First-principles data

amorphous Ga-Zn-O with Ga:Zn = 1:5, Zn atom (bonded to 4 O; 3.75 Å from the defect) at interstitial H (charge -1; as a hydroxyl; nearest metals Zn at 2.3 Å, Zn at 2.3 Å, Ga at 2.4 Å, Zn at 2.4 Å and Zn at 2.6 Å) by r2SCAN (remark: not checked against measurements; a learned potential made the glass; it may ionize in a larger cell; metals trap two of the electrons, and in HSE06 such forms are almost never as stable as charge +1; without the cell's charged background, about 0.2 eV higher per unit of positive charge; with the core hole its sign may differ) => initial-state Zn 1s core-level binding energy shift relative to the Zn average in the defect-free film 0.59 eV, initial-state ΔBE(Zn 1s) vs. the same atom without the defect -0.01 eV